First-principles data

r2SCAN gives neutral Ti on the Ni site in tetragonal HfTiNi2Cu2In2 (P-4m2) (periodic cell with 32 atoms) a mean outward NN displacement Δr around the defect of 0.019 Å and a maximum host-atom displacement of 0.101 Å.

r2SCAN predicts that a neutral N-site vacancy in pyrite-type SnN2 (periodic cell with 24 atoms) has a mean outward NN displacement Δr around the defect of -0.030 Å and a maximum host-atom displacement of 0.053 Å.

HSE06 gives a neutral Te-site vacancy (site 2 of 2) in monoclinic Li2In2STe3 (C2) (periodic cell with 32 atoms) a mean outward NN displacement Δr around the defect of -0.052 Å and a maximum host-atom displacement of 0.774 Å.

r2SCAN predicts that a neutral Ni-site vacancy in tetragonal YNiSi (I41md) (periodic cell with 30 atoms) has a mean outward NN displacement Δr around the defect of 0.090 Å and a maximum host-atom displacement of 0.104 Å.

r2SCAN predicts that a neutral Bi-site vacancy in trigonal Ba3ScBi2O9 (P-3m1) (periodic cell with 30 atoms) has a mean outward NN displacement Δr around the defect of 0.153 Å and a maximum host-atom displacement of 0.349 Å.

r2SCAN gives neutral Sb on the Al site in tetragonal InGa2AlSb4 (I-4) (periodic cell with 32 atoms) a mean outward NN displacement Δr around the defect of 0.245 Å and a maximum host-atom displacement of 0.245 Å.

r2SCAN gives a neutral O-site vacancy in trigonal Ag2CrO2 (P-3m1) (periodic cell with 35 atoms) a mean outward NN displacement Δr around the defect of 0.055 Å and a maximum host-atom displacement of 0.055 Å.

r2SCAN predicts that a neutral Fe vacancy in Mg2FeRh4Ge (P4/mmm) (32-atom cell) has a mean outward NN displacement Δr around the defect of 0.045 Å and a maximum host-atom displacement of 0.058 Å.